Computed values

ligand-exchange equilibrium [RuO(OH)₄] + HF ⇌ [RuO₂F(OH)(H₂O)] + H₂O in water; ωB97M-V/SMD//B3LYP-D4 with 12 explicit outer waters (remark: not checked against measurements, and ωB97M-V/SMD's mean absolute error on binding constants is 1.8 log units; a structure keeps a stray imaginary mode); log10(Keq) at T = 25 °C -0.1; standard reaction Gibbs energy at 25 °C 0.5 kJ/mol
hydroxylated monoclinic ZrO₂(-111) surface (4.5 bridging OH/nm²), I atom (bonded to 2 Zr of the surface) of reacted SiH2I2 (split into SiH2 (on O and Zr), I (on Zr) and I (with no bond to the surface)), adsorbate coverage of 0.75 per nm²; r2SCAN+rVV10 (remark: other products may be lower); shortest adsorbate–surface I–Zr distance 3.17 angstrom; d_max(I–Zr) to the surface 3.20 angstrom; height along the surface normal, measured from the adsorbate-free slab's topmost heavy atom 1.0 angstrom
H₂O(ads) on IrSi(011) (b < a < c setting) with outermost Si layer; r2SCAN+rVV10//rev-vdW-DF2 (remark: the same calculation in rev-vdW-DF2 missed its lab check); surface binding energy of the adsorbate, Eb (negative if bound) -0.92 eV
TiCpCl3 adsorbed on Si-terminated C49-TiSi2(021) (axes a < c < b); RPBE//rev-vdW-DF2 (remark: the same calculation in rev-vdW-DF2 missed its lab check); surface binding energy of the adsorbate, Eb (negative if bound) 0.87 eV; formation energy referenced to solid Ti and gas-phase CH₄, HCl and H₂ 2.96 eV